Computed values

1. MnP-type iridium monosilicide: r²SCAN rms Fermi velocity 5.00 10⁵ m/s, ωp,a 1.87 eV, ωp (E ∥ b) 5.74 eV, ħω_p,c 2.97 eV